Computed values

According to DFT (PBE), Ag6AsNO8 (space group P23) (remark: doubtful: the cell and its end members may not have kept one structure) has an energy of mixing from Ag3AsO4 and Ag3NO4 in the P-43n structure of 13.08 meV/atom.